Calculated properties

Compound; Symmetry; Case; Method; Result
ZrPt4S4Se6; P3m1; -; LDA; N(E) within ~0.4 eV of EF 0.179 states/eV per atom
Co5Pt2PdNi2; P4/mmm; -; GGA-PBEsol; "N(E) within ~0.2 eV of EF 1.349 states/eV per atom; spin polarization near the Fermi level -73.16 %; largest single-site spin moment (m_max) 1.775 Bohr magnetons"
Tl2PbGe2Te4; C2/m; -; r²SCAN; directional harmonic mean hole mass ⟨1/mh*⟩⁻¹ 0.335 m₀
La2MnZnAs2S2; P-4m2; -; HSE; largest single-site spin moment (m_max) 4.236 Bohr magnetons
Rh2CoAl2; I4/mmm; -; GGA-PBEsol; cell volume per atom 13.2 Å^3/atom
In4GeS3; I4/mmm; at 2 GPa; r²SCAN; N(E) within ~0.2 eV of EF 0.249 states/eV per atom
HgTa2O6; P42/mnm; +3% biaxial strain in the (001) plane; GGA-PBEsol; "strain-induced change in total energy 15.36 meV/atom; average of the two in-plane principal stresses (tension taken as positive) 6.820 GPa"
PdSiTe; Pca21; -; GGA-PBEsol; bulk modulus B0 113 GPa